Crystal  Symmetry  System  Functional  Remark  Elastic strain energy [meV atom⁻¹]  ⟨σ∥⟩ (tension positive) [GPa]
half-Heusler NbIrSn  -  +0.8% equibiaxial strain in (001)  optB86b-vdW  -  2.021  2.111
Cd3 Cl4 Hg1 Tl4  I-42m  (001) biaxial strain, ε∥ = +2.4%, ε⊥ = 0  PET-OMat-S (machine-learned potential)  -  3.782  0.737
zinc-blende MgSe  F-43m  +1.6% biaxial strain in the (001) plane  SOGGA11  doubtful: the cells may be in different spin or electronic states, so their differences needn't come from the stated change  -6.719  0.450
Ga3 N1 P2  Imm2  +0.8% equibiaxial strain in (001)  PBEsol  -  1.010  1.233